First-principles data

formula	functional	singlet–triplet splitting E(singlet) − E(triplet) [eV]
VV⁰ in 3C-SiC with side Ge and back Sn at (+2, +2, +1)% strain	r2SCAN energies of spin-polarised determinants	0.15